{"compound": "Hf2VRu5B2", "space_group": "P4/mbm", "method": "DFT (r2SCAN)", "orbital-resolved DOS at EF for Hf 5d (eV⁻¹ per Hf atom)": 0.22, "orbital-resolved DOS at EF for V 3d (eV⁻¹ per V atom)": 0.30, "orbital-resolved DOS at EF for Ru 4d (eV⁻¹ per Ru atom)": 0.34, "orbital-resolved DOS at EF for B 2p (eV⁻¹ per B atom)": 0.11}
{"compound": "TbRhSi3", "space_group": "I4mm", "method": "DFT (r2SCAN)", "orbital-resolved DOS at EF for Tb 5d (eV⁻¹ per Tb atom)": 0.29, "orbital-resolved DOS at EF for Rh 4d (eV⁻¹ per Rh atom)": 0.26, "orbital-resolved DOS at EF for Si 3p (eV⁻¹ per Si atom)": 0.21}